Computed values

CaZnSn (space group F-43m) was studied in PBEsol, where its formation energy per atom equals -0.49 eV per atom.
Within LDA, cobalt-site iridium in ScRu2CoGa4 (space group R-3m) (1 in 4) is found to have a D(E) averaged from about 0.4 eV below to about 0.4 eV above E_F of 0.428 states/eV per atom.
Within r2SCAN+rVV10, germanium-site phosphorus in kesterite-type copper zinc germanium sulfide (1 in 5) is found to have a total spin moment m_s of the cell of 0.994 μ_B and a maximum site-projected spin moment of 0.145 μ_B.
Within HSE06, sulfur-site phosphorus (next to 4 Cd) in Cd3HgS2Te2 (space group R3m) (1 in 8) is found to have a calculated largest gap near E_F of 0.687 eV and a calculated HOMO-LUMO energy gap ΔE_HL of 0.000 eV.
Within PET-OMat-S (machine-learned potential), GaAlB2P4 (space group Cm) (remark: without LO-TO splitting) is found to have an ω_max(Γ) of 698 cm^-1.
a Mg4La2PtCu(010) slab (space group Amm2) (10.8 Å film) was studied in PBEsol, where its D(E) averaged from about 0.2 eV below to about 0.2 eV above E_F equals 0.713 states/eV per atom.
Titanium-site hafnium (8-fold site) in Ti3Co5 (space group Cmmm) (1 in 12) was studied in PBEsol, where its unit-cell parameter a equals 6.427 Å, its cell length b equals 7.652 Å, its lattice parameter c equals 3.878 Å, its average distance from the impurity site to the 8 nearest atoms equals 2.518 Å and its relative variation of the volume per atom equals 1.413 %.
The (110) surface of TiNb2CN2 (space group I4/mmm) (4.3 Å film) was studied in MACE-MPA-0 (machine-learned potential), where its E_surf equals 1.61 J m-2.
an Ag4CuIn(010) slab (space group Amm2) (5.9 Å film) was studied in PBEsol, where its E_surf equals 0.93 J m-2.
V-phase Sc2AlSi2 was studied in HSE06, where its D(E) averaged from about 0.2 eV below to about 0.2 eV above E_F equals 0.248 states/eV per atom.
Within PBEsol, a neutral missing gallium atom in Zr2PtGa3 (space group P63/mmc) (36-atom cell, from the pure elements) is found to have a formation enthalpy of 2.17 eV.
Within r2SCAN+D3(BJ), a neutral missing tellurium atom (site 8 of 8) in BiSb5SeTe8 (space group P1) (30-atom cell, from the pure elements) is found to have a formation enthalpy of 1.77 eV.